[HSE06 on r2SCAN+rVV10 geometries] a free-standing (001) film of 6 cation layers cut from monoclinic (P21/c) HfO2, at +1.5% biaxial strain, bare (remark: not checked against measurements; the k-mesh can miss a band edge): ionisation energy (mean of both faces) = 7.96 eV, electron affinity (mean of both faces) = 2.74 eV, calculated band gap (counting any surface states) = 5.22 eV
[HSE06 on r2SCAN geometries] amorphous InGaZnO4 with a low mass density of 5.24 g cm⁻³, Zn atom (bonded to 4 O; to 5 O without the defect; 3.84 Å from the defect) at an O vacancy (charge +2; the missing O was bonded to 2 In and 1 Zn; nearest metals In at 2.0 Å, In at 2.1 Å, Zn at 2.3 Å, Ga at 3.1 Å and Zn at 3.2 Å) (remark: such values missed their lab check; a learned potential made the glass; includes a lasting rearrangement of the glass): quadrupole coupling C_Q of ⁶⁷Zn = -29.6 MHz
[rev-vdW-DF2] SiHCl on Si-terminated TaSi2(10-12): net Bader charge on the adsorbate = -0.45 e, work function change on adsorption (one adsorbate per 1.53 nm²) = 0.09 eV, highest harmonic wavenumber of the adsorbate = 1503 cm-1
[RPBE//rev-vdW-DF2] SiFCH3 adsorbate on Mo(110) (remark: the same calculation in rev-vdW-DF2 missed its lab check): formation energy (against CH4(g), SiH4(g), HF(g) and H2(g)) = -1.27 eV
[ωB97X-D3(BJ)] formation of MoO(SiCl3)Cl3 from MoOCl4 and SiCl2 via gas-phase insertion: Mo-Cl distance (broken bond, in the product) = 3.63 Å, Mo-Cl Mayer bond order (broken bond, in the product) = 0.05, Mo-Si distance (new bond in the product) = 2.57 Å, Mo-Si Mayer bond order (new bond in the product) = 0.84, Si-Cl distance (new bond in the product) = 2.03 Å, Si-Cl Mayer bond order (new bond in the product) = 1.22
[r2SCAN ΔSCF] non-crystalline In–Ga–Zn oxide with [In]:[Ga]:[Zn] = 1:3:6, Ga atom (neighbours O at 1.82, 1.84 and 1.85 Å; H at 1.70 Å; nearest metal Zn at 2.95 Å; 1.7 Å from the defect) at an O vacancy holding one H (charge +1; as H on metal; the missing O was bonded to 1 In, 1 Ga and 2 Zn; nearest metals Ga at 1.9 Å, Zn at 2.0 Å, Zn at 2.4 Å, In at 2.8 Å and Zn at 3.6 Å) (remark: not checked against measurements; a learned potential made the glass; without the cell's charged background, about 0.2 eV higher per unit of positive charge): core-level Ga 2p binding-energy shift (relative to its element's mean in the defect-free film) = 0.39 eV
[harmonic transition-state theory on rev-vdW-DF2] elementary step CH2OH* + * → CHOH* + H* on NiSi2(111) with Si termination (remark: this method missed its lab check on barriers): log10 of the forward rate constant in s⁻¹ (200 °C) = -1.2, log10 of the forward rate constant in s⁻¹ (300 °C) = 1.2, log10 of the forward rate constant in s⁻¹ (400 °C) = 2.9, log10 of the backward rate constant in s⁻¹ (300 °C, per site at unit coverages) = 7.9
[r²SCAN] GaAs (F-43m) with Si replacing 1.56% of the Ga atoms (3.4×10²⁰ cm⁻³), periodic array of neutral dopants, at the undoped r2SCAN lattice, no spin-orbit coupling (remark: not checked against measurements): energy of the conduction valley at L relative to the band edge (undoped host) = 0.410 eV, change on doping in the energy of the conduction valley at L relative to the band edge = -0.002 eV